Calculated properties

Calculations on Rb3BiS3 (space group P2_13, #198) with r²SCAN yield a shear modulus of elasticity of 8 GPa and an E of 20 GPa. Calculations on AcFe9Si4 (space group R-3m, #166) with r²SCAN (remark: the magnetic order is undecided) yield a magnetic moment per atom of 0.00 Bohr magnetons per atom. Calculations on CaHo2MgSe4 (space group I4/mmm, #139) with r²SCAN (remark: 4f levels left out) yield a theoretical band gap E_g of 0.00 eV. In the lab, Sr3(PO4)2 (R-3m) shows a formation enthalpy of -985.4 kcal/mol (298 K). With r²SCAN, we obtain for α-strontium phosphate an E_f of -3.16 eV atom⁻¹. Calculations on the (01-120) face of Sc5Hf5C2N8 (space group R-3m, #166) with the study of adsorption in HSE06 (starting from r2SCAN's structures) yield an E_ads(H) from HSE06 of -0.33 eV. With r²SCAN, we obtain for the (10-10) face of TbCrSi (space group P-62m, #189) a surface energy per unit area of 1.60 J/m². As measured, HfS2 (P-3m1) has a density of 6.03 g/cm³. Calculations on HfS2 (hafnium disulfide) (space group P6_3mc, #186) with r2SCAN+D4 yield a calculated density of 5.83 g/cc and an energy relative to competing phases of -88 meV atom⁻¹. Calculations on an oxygen-site vacancy (VO) in Lu3Ga5O12 garnet with r2SCAN, against HSE06's band edges yield an oxygen vacancy donor level below the conduction band minimum of 2.28 eV and a depth of the deepest CTL from the closest band edge of 2.46 eV. With r²SCAN, we obtain for EuSn22WO48 (space group Cmm2) an E_f of -1.92 eV atom⁻¹. Calculations on AgSO4 (space group P21/m) with HSE06 yield a theoretical band gap E_g of 1.88 eV. Calculations on ordered BaZr0.75Ti0.25O3 (space group P4/mmm, #123) with r²SCAN yield a magnetic moment per atom of 0.00 Bohr magnetons per atom. Calculations on GdBi15Te15Se16S (space group P1, #1) with r2SCAN+rVV10 yield a mean atomic volume of 31.1 Å^3/atom. With r²SCAN, we obtain for the (10-1) face of Li11InMo6O24 (space group P1, #1) a surface energy per unit area of 0.38 J/m². Calculations on the (001) face of Co2Zn (space group P2_1/m, #11) (slab: large) with r²SCAN yield a r²SCAN adsorption energy of O of 0.20 eV. With r²SCAN, we obtain for the (131) surface of MgHgAs4 (space group F222) (remark: perhaps lowered by a distortion) a surface energy per unit area of 0.46 J/m². With r²SCAN, we obtain for the (301) face of SiS2 (silicon disulfide) (space group I4_1/acd, #142) (remark: may be polar) a surface energy per unit area of 0.63 J/m².